First-principles data

At the r2SCAN+rVV10 level, cubic zirconium nitride (100) with a cubic vanadium(100) overlayer shows a separation work of 3.36 J m⁻², a shortest interatomic distance across the interface of 2.06 Å and a contact potential Vc of 1.91 eV.
According to HSE06+SOC, the GeSn (Sn fraction 0.125)–SiGe (Ge fraction 0.9375) heterointerface on a (001) Ge0.9Sn0.1 substrate has a CBO (Si0.0625Ge0.9375 relative to Ge0.875Sn0.125) of 0.191 eV, a VBO (Ge0.875Sn0.125 relative to Si0.0625Ge0.9375) of 0.101 eV, a calculated band gap Eg of Ge0.875Sn0.125 of 0.280 eV and a calculated band gap Eg of Si0.0625Ge0.9375 of 0.572 eV.